Simulation summary

ruthenium (Ru) (#194), (0001) cleavage with Os replacing Ru atoms at the fracture plane, Os areal density 3.95 nm⁻², i.e. 1 per 4 in-plane primitive cells, uncharged cell, interlayer spacing 2.13 Å at the cut; r2SCAN; cleavage stress σ at an opening of 2.2 Å (unrelaxed): 7.58 GPa
titanium nitride (TiN) (#225), (100) cleavage with Al replacing Ti atoms at the fracture plane, 2.79 Al/nm² (1 per 4 in-plane primitive cells), charge-neutral cell, cleaved between planes 2.12 Å apart, Ti and N in the outermost layer of both faces; r2SCAN; cleavage stress σ at an opening of 2.2 Å (unrelaxed): 2.44 GPa